Calculated properties

| formula | symmetry | method | result | experiment |
|---|---|---|---|---|
| LuTi2Se4 | C2/m | r2SCAN | maximum local magnetic moment 1.07 Bohr magnetons; net magnetization 0.00 T; magnitude of the spin polarization at the Fermi level 0.0 %; lowest energy among non-FM spin configurations, referenced to FM -13 meV per magnetic atom | - |
| AuCsSb | C2/m | r2SCAN | ΔH$_{f}$ -0.5 eV per atom | - |
| LiTlCu2S2 | P4/nmm | r2SCAN | ΔH$_{f}$ -0.6 eV per atom | - |
| OsCl$_{5}$ | C2/m | r2SCAN | volumetric mass density 3.78 g cm⁻³; ΔE vs. competing phases -62 meV per atom; E$_{coh}$ per atom 3.05 eV per atom | - |
| NaZnP | Pnma | LAK | average volume per atom 18 Å³ per atom | - |
| FeNa$_{2}$O$_{3}$ | Cc | r2SCAN+U | net magnetization 0.0 μ_B/atom | - |
| K2LiVS4 | Fddd | r2SCAN+rVV10 | volumetric mass density 2.19 g cm⁻³; ΔE vs. competing phases -13 meV per atom; E$_{coh}$ per atom 3.95 eV per atom | - |
| FeSi$_{2}$ | Cmcm | r2SCAN | bulk elastic modulus 194 GPa | FeSi2 (Cmce): bulk modulus = 243.5 GPa |